DFT results

crystal & symmetry & system & theory & result \\
\hline
Sr2RuBiO6 & P4/mmm & - & MACE-MPA-0 (machine-learned potential) & lowest Γ-point phonon frequency excluding acoustic modes (imaginary reported as negative) -133.9 cm⁻¹ \\
ordered Sc$_{0.6}$Al$_{0.4}$N & C2/m, No. 12 & - & PET-OMAD-S (machine-learned potential) & volume per atom 10 Å3/atom \\
Hf3ZrO8 & P-4m2 & - & PET-MAD-S 1.6 (machine-learned potential) & volume per atom 11 Å3/atom \\
PdNi$_6$Cu$_2$Sn$_3$ & P$\bar{3}$m1, No. 164 & at 1.5 GPa & WC & near-Fermi-level density of states (DOS, window half-width ≈ 0.4 eV) 0.556 states/eV per atom \\
hexagonal nickel(II) sulfide & - & +2.4% biaxial strain in the (11-20) plane & PET-OMat-S (machine-learned potential) & E$_{strained}$ − E$_{unstrained}$ 5.818 meV/atom; half-trace of the in-plane stress tensor (compression negative) 3.142 GPa \\
SnPtS$_2$Se$_2$ & Pm, No. 6 & - & PBE+D3(BJ) & bulk modulus K 45 GPa \\
Mn2OTe & P3m1 & - & RPBE & theoretical VBM–CBM gap 0.0 eV \\
ordered Hf$_{0.75}$Ti$_{0.25}$O$_2$ & C222, No. 21 & +2% biaxial strain in the (001) plane, other dimensions held & DFT-PBE & E$_{strained}$ − E$_{unstrained}$ 11.73 meV/atom; half-trace of the in-plane stress tensor (compression negative) 7.068 GPa \\